Simulation summary

With r2SCAN+rVV10 with PBEsol's Born charges and ε∞, we obtain for Sn-substituted rutile TiO<sub>2</sub> (7 Sn_Ti per 8-f.u. cell) (one quasi-random cell, stress-free, space group Immm, the ideal rutile cell's axes a ≤ b, single domain at 0 K and fixed strain) (remark: this method missed its lab check; undoped rutile TiO2 comes out much too soft) a permittivity between fields of ±1 MV/cm (along b) of 17.1, a polarization induced by 1 MV/cm (along b) of 1.42 μC/cm² and an energy density stored at 1 MV/cm (along b) of 0.71 J/cm³.
Calculations on a C atom (bonded to O and W; one of 3 alike) of intact adsorbed W(CO)6 on bare Ru(0001) (coverage 0.99 per nm²) with r2SCAN on r2SCAN+rVV10 geometries (remark: at best metastable, as a reacted form is lower) yield a Bader charge of C (ground state) of 0.87 e, a Bader charge of C (with the core hole, counting its charge) of 0.19 e, an adsorbate's gain of Bader electrons with the core hole (which overstates the charge transfer) of 0.93 and a range of the initial-state C 1s shifts over the like atoms (highest less lowest) of 0.17 eV.
With HSE06 at r2SCAN's lattice, we obtain for a F–H defect pair (F<sub>i</sub>–H<sub>i</sub>) in α-quartz silicon dioxide [P3<sub>2</sub>21] (charge 0, C1 symmetry, local vibrational mode: the 3rd highest of 3, mostly of atoms other than the defect's H and F, in a phonon gap) (remark: its lab check passed, but had no case like this) a harmonic wavenumber (72-site cell, one k-point) of 900 cm-1.
With r2SCAN on r2SCAN+rVV10 geometries, we obtain for an O atom (in C2H3O2; bonded to C, and to Al of the surface; one of 2 alike) of reacted acetic acid (split into C2H3O2 (on Al) and H (on N)) on clean AlN(10-10) (θ = 1.08 nm⁻²) (remark: other products may be lower) a Bader charge of O (ground state) of -1.34 e, a Bader charge of O (with the core hole, counting its charge) of -0.78 e, an adsorbate's gain of Bader electrons with the core hole (which overstates the charge transfer) of 0.15 and a range of the initial-state O 1s shifts over the like atoms (highest less lowest) of 0.05 eV.
Calculations on InMe3 adsorbed on fluorinated α-Al2O3(0001), with 15.3 bridging F per nm² (molecular adsorption, coverage 0.73 nm⁻²) with ωB97M-V//r2SCAN+rVV10 (remark: not checked against measurements) yield an adsorption energy (negative if bound) of -0.47 eV.
With DD-PBE0 + transition-state theory with r2SCAN prefactors, we obtain for interstitial H in amorphous Ga-Zn oxide (Ga:Zn = 1:2) (156-atom sample no. 4) (remark: a learned potential made the glass; the activation energy is too high, to judge by measurements) a log10 of the defect's diffusivity in cm²/s (charge +1, at 100 °C) of -19.3, a log10 of the defect's diffusivity in cm²/s (charge +1, at 200 °C) of -15.6, a log10 of the defect's diffusivity in cm²/s (charge +1, at 300 °C) of -13.1 and a log10 of the defect's diffusivity in cm²/s (charge +1, at 400 °C) of -11.4.
Calculations on the gas-phase dissociation SnHMe3⁺ → SnMe3⁺ + H with ωB97M-V//ωB97X-D3(BJ) (remark: not checked against measurements) yield a dissociation energy at 0 K of 0.68 eV.
With ωB97M(2)//PBE0-D3(BJ), we obtain for the gas-phase reaction Zr(iPr)(NMe2)3 → Zr(NMe2)3 + iPr (remark: not checked against measurements) a bond dissociation enthalpy at 298 K of 271.2 kJ/mol.